diffusion of the Si self-interstitial along the (011) twin boundary in MnP-type NiSi | DFT (r2SCAN) (remark: not checked against measurements; the defect's lowest form includes an antisite, and might come apart) | segregation energy from the same defect in bulk NiSi (negative if bound) -0.52 eV
diffusion of the Si vacancy along the coincidence interface of Pnma NiSi(010) with two sheets of graphene, matched at 4:21 surface cells, rotated by 12.6°, graphene strained by 2.4% and 1% | RPBE+D4 (remark: the same calculation in r2SCAN missed its lab check; an idealized interface; its dispersion energy is unsure) | segregation energy from the same defect in bulk NiSi (negative if bound) -1.42 eV